First-principles data

- Mg2Al2Te2S3 (space group P-3m1, no. 164), negative charge carriers (e⁻): r2SCAN + SOC thermoelectric power (TEP) at 600 K with doping of 1e+18 per cubic centimetre -602 μV K⁻¹, thermoelectric power (TEP) at 600 K with doping of 1e+19 per cubic centimetre -404 μV K⁻¹, thermoelectric power (TEP) at 600 K with doping of 1e+20 per cubic centimetre -216 μV K⁻¹, thermoelectric power (TEP) at 600 K with doping of 1e+21 per cubic centimetre -73 μV K⁻¹
- Ca2VN3 (space group C2/c, no. 15), p-type conduction: r2SCAN + SOC thermoelectric power (TEP) at 600 K with doping of 1e+18 per cubic centimetre 726 μV K⁻¹, thermoelectric power (TEP) at 600 K with doping of 1e+19 per cubic centimetre 527 μV K⁻¹, thermoelectric power (TEP) at 600 K with doping of 1e+20 per cubic centimetre 331 μV K⁻¹, thermoelectric power (TEP) at 600 K with doping of 1e+21 per cubic centimetre 144 μV K⁻¹
- Cs4CaMg3F12 (space group R-3m, no. 166), negative charge carriers (e⁻): r2SCAN + SOC thermoelectric power (TEP) at 600 K with doping of 1e+18 per cubic centimetre -483 μV K⁻¹, thermoelectric power (TEP) at 600 K with doping of 1e+19 per cubic centimetre -288 μV K⁻¹, thermoelectric power (TEP) at 600 K with doping of 1e+20 per cubic centimetre -116 μV K⁻¹
- La2S3 (space group Pnma), electrons: HSE06 + SOC thermoelectric power (TEP) at 600 K with doping of 1e+18 per cubic centimetre -478 μV K⁻¹, thermoelectric power (TEP) at 600 K with doping of 1e+19 per cubic centimetre -282 μV K⁻¹, thermoelectric power (TEP) at 600 K with doping of 1e+20 per cubic centimetre -111 μV K⁻¹
- BaAl2Si2O8 (space group P-3), electrons: r2SCAN + SOC thermoelectric power (TEP) at 600 K with doping of 1e+18 per cubic centimetre -494 μV K⁻¹, thermoelectric power (TEP) at 600 K with doping of 1e+19 per cubic centimetre -298 μV K⁻¹, thermoelectric power (TEP) at 600 K with doping of 1e+20 per cubic centimetre -124 μV K⁻¹
- SrPt4P6 (space group C2/c, no. 15), p-type conduction: HSE06 + SOC thermoelectric power (TEP) at 600 K with doping of 1e+18 per cubic centimetre 646 μV K⁻¹, thermoelectric power (TEP) at 600 K with doping of 1e+19 per cubic centimetre 449 μV K⁻¹, thermoelectric power (TEP) at 600 K with doping of 1e+20 per cubic centimetre 254 μV K⁻¹, thermoelectric power (TEP) at 600 K with doping of 1e+21 per cubic centimetre 87 μV K⁻¹
- AgB4O6F (space group C2, no. 5), negative charge carriers (e⁻): r2SCAN + SOC thermoelectric power (TEP) at 600 K with doping of 1e+18 per cubic centimetre -536 μV K⁻¹, thermoelectric power (TEP) at 600 K with doping of 1e+19 per cubic centimetre -340 μV K⁻¹, thermoelectric power (TEP) at 600 K with doping of 1e+20 per cubic centimetre -157 μV K⁻¹, thermoelectric power (TEP) at 600 K with doping of 1e+21 per cubic centimetre -42 μV K⁻¹
- KNdPdO3 (space group C2/m, no. 12), p-type conduction: r2SCAN + SOC (remark: The undoped crystal's own electrons and holes change the coefficient by 10 μV/K or more up to 10¹⁸ per cm³ at 600 K and up to 10²⁰ at 900 K, and the second set's often at heavier doping and lower temperature too. Those values, of which some even have their sign reversed, hang on the gap, and on giving electrons and holes the same relaxation time. r2SCAN usually makes a gap too narrow. In the DFT code and without spin-orbit coupling, HSE06 gives these bands a gap of 2.35 eV) thermoelectric power (TEP) at 600 K with doping of 1e+18 per cubic centimetre 597 μV K⁻¹, thermoelectric power (TEP) at 600 K with doping of 1e+19 per cubic centimetre 601 μV K⁻¹, thermoelectric power (TEP) at 600 K with doping of 1e+20 per cubic centimetre 405 μV K⁻¹, thermoelectric power (TEP) at 600 K with doping of 1e+21 per cubic centimetre 201 μV K⁻¹
- BiP3O9 (space group P2_1/c, no. 14), negative charge carriers (e⁻): HSE06 + SOC thermoelectric power (TEP) at 600 K with doping of 1e+18 per cubic centimetre -744 μV K⁻¹, thermoelectric power (TEP) at 600 K with doping of 1e+19 per cubic centimetre -546 μV K⁻¹, thermoelectric power (TEP) at 600 K with doping of 1e+20 per cubic centimetre -348 μV K⁻¹, thermoelectric power (TEP) at 600 K with doping of 1e+21 per cubic centimetre -153 μV K⁻¹
- BaCuBi (space group P6_3/mmc, no. 194), negative charge carriers (e⁻): r2SCAN + SOC (remark: The undoped crystal's own electrons and holes change the coefficient by 10 μV/K or more up to 10²⁰ per cm³ at 300 K, up to 10²¹ at 600 K and up to 10²¹ at 900 K, and the second set's often at heavier doping and lower temperature too. Those values hang on the overlap, and on giving electrons and holes the same relaxation time. r2SCAN can close a real gap) thermoelectric power (TEP) at 600 K with doping of 1e+18 per cubic centimetre -22 μV K⁻¹, thermoelectric power (TEP) at 600 K with doping of 1e+19 per cubic centimetre -25 μV K⁻¹, thermoelectric power (TEP) at 600 K with doping of 1e+20 per cubic centimetre -51 μV K⁻¹, thermoelectric power (TEP) at 600 K with doping of 1e+21 per cubic centimetre -90 μV K⁻¹
- InSb2S4Cl (space group C2/m), holes: HSE06 + SOC thermoelectric power (TEP) at 600 K with doping of 1e+18 per cubic centimetre 685 μV K⁻¹, thermoelectric power (TEP) at 600 K with doping of 1e+19 per cubic centimetre 487 μV K⁻¹, thermoelectric power (TEP) at 600 K with doping of 1e+20 per cubic centimetre 294 μV K⁻¹, thermoelectric power (TEP) at 600 K with doping of 1e+21 per cubic centimetre 134 μV K⁻¹
- post-perovskite NaMgF3, p-type conduction: HSE06 + SOC thermoelectric power (TEP) at 600 K with doping of 1e+18 per cubic centimetre 889 μV K⁻¹, thermoelectric power (TEP) at 600 K with doping of 1e+19 per cubic centimetre 690 μV K⁻¹, thermoelectric power (TEP) at 600 K with doping of 1e+20 per cubic centimetre 493 μV K⁻¹, thermoelectric power (TEP) at 600 K with doping of 1e+21 per cubic centimetre 299 μV K⁻¹
- double perovskite Ca2InNbO6, negative charge carriers (e⁻): r2SCAN + SOC thermoelectric power (TEP) at 600 K with doping of 1e+18 per cubic centimetre -655 μV K⁻¹, thermoelectric power (TEP) at 600 K with doping of 1e+19 per cubic centimetre -458 μV K⁻¹, thermoelectric power (TEP) at 600 K with doping of 1e+20 per cubic centimetre -270 μV K⁻¹, thermoelectric power (TEP) at 600 K with doping of 1e+21 per cubic centimetre -119 μV K⁻¹
- GaAlS3 (space group Cc, no. 9), negative charge carriers (e⁻): r2SCAN + SOC thermoelectric power (TEP) at 600 K with doping of 1e+18 per cubic centimetre -636 μV K⁻¹, thermoelectric power (TEP) at 600 K with doping of 1e+19 per cubic centimetre -442 μV K⁻¹, thermoelectric power (TEP) at 600 K with doping of 1e+20 per cubic centimetre -275 μV K⁻¹, thermoelectric power (TEP) at 600 K with doping of 1e+21 per cubic centimetre -140 μV K⁻¹
- RbCO2N5 (space group Cc), holes: r2SCAN + SOC (remark: The holes are so heavy that they may hop rather than move in bands, which the calculation assumes) thermoelectric power (TEP) at 600 K with doping of 1e+18 per cubic centimetre 867 μV K⁻¹, thermoelectric power (TEP) at 600 K with doping of 1e+19 per cubic centimetre 669 μV K⁻¹, thermoelectric power (TEP) at 600 K with doping of 1e+20 per cubic centimetre 470 μV K⁻¹, thermoelectric power (TEP) at 600 K with doping of 1e+21 per cubic centimetre 271 μV K⁻¹
- BaZrF6 (space group P21/c), electrons: HSE06 + SOC (remark: The electrons are so heavy that they may hop rather than move in bands, which the calculation assumes) thermoelectric power (TEP) at 600 K with doping of 1e+18 per cubic centimetre -782 μV K⁻¹, thermoelectric power (TEP) at 600 K with doping of 1e+19 per cubic centimetre -584 μV K⁻¹, thermoelectric power (TEP) at 600 K with doping of 1e+20 per cubic centimetre -386 μV K⁻¹, thermoelectric power (TEP) at 600 K with doping of 1e+21 per cubic centimetre -192 μV K⁻¹
- GaAl3Sb4 (space group P-43m), electrons: r2SCAN + SOC (remark: The undoped crystal's own electrons and holes change the coefficient by 10 μV/K or more up to 10¹⁸ per cm³ at 900 K, and the second set's often at heavier doping and lower temperature too. Those values hang on the gap, and on giving electrons and holes the same relaxation time. r2SCAN usually makes a gap too narrow. HSE06 gives these bands a gap of 0.90 eV) thermoelectric power (TEP) at 600 K with doping of 1e+18 per cubic centimetre -338 μV K⁻¹, thermoelectric power (TEP) at 600 K with doping of 1e+19 per cubic centimetre -166 μV K⁻¹, thermoelectric power (TEP) at 600 K with doping of 1e+20 per cubic centimetre -81 μV K⁻¹
- In4GeSb2Te (space group I-42m, no. 121), negative charge carriers (e⁻): HSE06 + SOC thermoelectric power (TEP) at 600 K with doping of 1e+18 per cubic centimetre -148 μV K⁻¹, thermoelectric power (TEP) at 600 K with doping of 1e+19 per cubic centimetre -69 μV K⁻¹
- ordered Mg0.5Hg0.5S (space group P-4m2, no. 115), negative charge carriers (e⁻): HSE06 + SOC thermoelectric power (TEP) at 600 K with doping of 1e+18 per cubic centimetre -376 μV K⁻¹, thermoelectric power (TEP) at 600 K with doping of 1e+19 per cubic centimetre -189 μV K⁻¹, thermoelectric power (TEP) at 600 K with doping of 1e+20 per cubic centimetre -61 μV K⁻¹
- Cu2InGaTe2Se2 (space group C2), electrons: r2SCAN + SOC (remark: The undoped crystal's own electrons and holes change the coefficient by 10 μV/K or more up to 10¹⁸ per cm³ at 600 K and up to 10¹⁹ at 900 K, and the second set's often at heavier doping and lower temperature too. Those values hang on the gap, and on giving electrons and holes the same relaxation time. r2SCAN usually makes a gap too narrow. HSE06 gives these bands a gap of 0.84 eV) thermoelectric power (TEP) at 600 K with doping of 1e+18 per cubic centimetre -210 μV K⁻¹, thermoelectric power (TEP) at 600 K with doping of 1e+19 per cubic centimetre -111 μV K⁻¹, thermoelectric power (TEP) at 600 K with doping of 1e+20 per cubic centimetre -84 μV K⁻¹
- K3ZnH5 (space group I4/mcm), electrons: r2SCAN + SOC thermoelectric power (TEP) at 600 K with doping of 1e+18 per cubic centimetre -656 μV K⁻¹, thermoelectric power (TEP) at 600 K with doping of 1e+19 per cubic centimetre -458 μV K⁻¹, thermoelectric power (TEP) at 600 K with doping of 1e+20 per cubic centimetre -263 μV K⁻¹, thermoelectric power (TEP) at 600 K with doping of 1e+21 per cubic centimetre -95 μV K⁻¹
- Ag2In2GeSe6 (space group Cc, no. 9), negative charge carriers (e⁻): r2SCAN + SOC (remark: The undoped crystal's own electrons and holes change the coefficient by 10 μV/K or more up to 10¹⁸ per cm³ at 900 K, and the second set's often at heavier doping and lower temperature too. Those values hang on the gap, and on giving electrons and holes the same relaxation time. r2SCAN usually makes a gap too narrow. HSE06 gives these bands a gap of 1.34 eV) thermoelectric power (TEP) at 600 K with doping of 1e+18 per cubic centimetre -374 μV K⁻¹, thermoelectric power (TEP) at 600 K with doping of 1e+19 per cubic centimetre -190 μV K⁻¹, thermoelectric power (TEP) at 600 K with doping of 1e+20 per cubic centimetre -71 μV K⁻¹
- ZnIn4P4S (space group R3m, no. 160), p-type conduction: HSE06 + SOC thermoelectric power (TEP) at 600 K with doping of 1e+18 per cubic centimetre 564 μV K⁻¹, thermoelectric power (TEP) at 600 K with doping of 1e+19 per cubic centimetre 368 μV K⁻¹, thermoelectric power (TEP) at 600 K with doping of 1e+20 per cubic centimetre 186 μV K⁻¹, thermoelectric power (TEP) at 600 K with doping of 1e+21 per cubic centimetre 51 μV K⁻¹
- In3SbS6 (space group P2_1/m, no. 11), negative charge carriers (e⁻): r2SCAN + SOC thermoelectric power (TEP) at 600 K with doping of 1e+18 per cubic centimetre -649 μV K⁻¹, thermoelectric power (TEP) at 600 K with doping of 1e+19 per cubic centimetre -451 μV K⁻¹, thermoelectric power (TEP) at 600 K with doping of 1e+20 per cubic centimetre -257 μV K⁻¹, thermoelectric power (TEP) at 600 K with doping of 1e+21 per cubic centimetre -98 μV K⁻¹